Calculated properties

[r2SCAN+U] GdSc0.375Ti0.625O3 (Pnma), random mixed crystal: average nearest-neighbor distance d(Ti–O) = 2.06 angstrom, average nearest-neighbor distance d(Sc–O) = 2.09 angstrom
[r2SCAN+rVV10] Zr0.75Hf0.25Se3 (P21/m), random mixed crystal: average nearest-neighbor distance d(Hf–Se) = 2.76 angstrom, average nearest-neighbor distance d(Zr–Se) = 2.78 angstrom
[DFT-r2SCAN] ScNb0.75Ta0.25O4 (P2/c), random alloy: average nearest-neighbor distance d(Nb–O) = 2.01 angstrom, average nearest-neighbor distance d(Ta–O) = 2.00 angstrom
[DFT-r2SCAN] Lu0.75Sc0.25VO4 (I41/amd), random alloy: average nearest-neighbor distance d(Lu–O) = 2.32 angstrom, average nearest-neighbor distance d(Sc–O) = 2.26 angstrom
[r2SCAN+U+rVV10] VP0.75Mo0.25O5 (P4/n), random mixed crystal: average nearest-neighbor distance d(Mo–O) = 1.75 angstrom, average nearest-neighbor distance d(P–O) = 1.53 angstrom
[DFT-r2SCAN] Gd1.25Y0.75WO6 (P212121), random alloy: average nearest-neighbor distance d(Gd–O) = 2.37 angstrom, average nearest-neighbor distance d(Y–O) = 2.34 angstrom
[DFT-r2SCAN] Sc0.625Mo0.375N (Fm-3m), random alloy: average nearest-neighbor distance d(Sc–N) = 2.21 angstrom, average nearest-neighbor distance d(Mo–N) = 2.21 angstrom
[r2SCAN+rVV10] Bi2.571Sb1.429GeTe7 (P-3m1), random alloy: average nearest-neighbor distance d(Bi–Te) = 3.15 angstrom, average nearest-neighbor distance d(Sb–Te) = 3.10 angstrom
[DFT-r2SCAN] B0.5Ga1.5Se3 (Cc), random mixed crystal: average nearest-neighbor distance d(Ga–Se) = 2.43 angstrom, average nearest-neighbor distance d(B–Se) = 2.11 angstrom
[r2SCAN+rVV10] Cu0.1Ag0.9InTe2 (I-42d), random alloy: average nearest-neighbor distance d(Cu–Te) = 2.59 angstrom, average nearest-neighbor distance d(Ag–Te) = 2.77 angstrom
[r2SCAN+rVV10] Zr0.758Sn0.242Se2 (P-3m1), random mixed crystal: average nearest-neighbor distance d(Sn–Se) = 2.71 angstrom, average nearest-neighbor distance d(Zr–Se) = 2.70 angstrom
[DFT-r2SCAN] Hf0.375Zr0.625O2 (P21/c), random mixed crystal: average nearest-neighbor distance d(Zr–O) = 2.16 angstrom, average nearest-neighbor distance d(Hf–O) = 2.15 angstrom
[DFT-r2SCAN] Lu1.25In0.75O3 (Ia-3), random mixed crystal: average nearest-neighbor distance d(In–O) = 2.20 angstrom, average nearest-neighbor distance d(Lu–O) = 2.23 angstrom
[DFT-r2SCAN] Ti3Ga0.75Ge0.25C2 (P63/mmc), random mixed crystal: average nearest-neighbor distance d(Ti–Ga) = 2.81 angstrom, average nearest-neighbor distance d(Ti–Ge) = 2.79 angstrom, mean nearest-neighbour Ga–Ga distance = 3.06 angstrom, average nearest-neighbor distance d(Ga–Ge) = 3.10 angstrom, mean nearest-neighbour Ge–Ge distance = 3.16 angstrom
[DFT-r2SCAN] Cu2ZnGe0.125Sn0.875S4 (I-42m), random alloy: average nearest-neighbor distance d(Ge–S) = 2.28 angstrom, average nearest-neighbor distance d(Sn–S) = 2.44 angstrom
[DFT-r2SCAN] Nb0.062Hf0.938O2 (P21/c), random mixed crystal: average nearest-neighbor distance d(Hf–O) = 2.14 angstrom, average nearest-neighbor distance d(Nb–O) = 2.13 angstrom